Compound	Space group	Case	Theory	Remark	CQ(⁶⁹Ga) [MHz]	Atomic spin population (Voronoi partitioning) [electrons]
wurtzite gallium(III) nitride	-	Mn_Ga–Mg_Ga, charge -1, spin 2, about Cs symmetry, nucleus: Ga with 4 N at 1.93 to 1.95 Å, 3.18 Å from the atom with the most spin, mean of 2 alike	r2SCAN on HSE06 geometries	-	-3.93	0.011
β-gallia	-	Rh_Ga defect, charge +1, spin 1/2, on the Ga site with 6 O at a mean 2.00 Å, about Cs symmetry, nucleus: Ga with 4 O at 1.82 to 1.90 Å, 3.34 Å from the atom with the most spin	r2SCAN on HSE06 geometries	-	20.1	0.004
HZO	Pc	Ti_Hf–Ga_Hf, polar orthorhombic phase, Hf and Zr in alternate (001) planes, charge 0, spin 1/2, about C1 symmetry, nucleus: Ga with 4 O at 1.90 to 1.97 Å, part of the defect, 2.81 Å from the atom with the most spin	r2SCAN on HSE06 geometries	a lower, rearranged state exists	22.5	-0.001